DFT results

## (110) surface of molybdenum with a 2×1 superstructure of oxygen in threefold hollows at half-monolayer coverage, surface Mo atom (bonded to O and 10 Mo, and to I of the adsorbate; 1.1 Å below the adsorbate-free surface's top heavy atom) beside intact adsorbed SiH2I2, coverage 0.89 per nm²
r2SCAN ΔSCF on r2SCAN+rVV10 geometries results
remark: its lab check passed, but had no case like this; at best metastable, as a reacted form is lower
Mo 3d5/2 core-level binding energy relative to E_F (calibrated against one experimental peak): 228.07 eV
E_B(Mo 3d5/2) − E_B(substrate Mo 3d5/2): 0.18 eV
ΔBE_initial(Mo 3d5/2) vs. substrate peak: 0.33 eV
final-state component of the Mo 3d5/2 CLS (referenced to the substrate line): -0.15 eV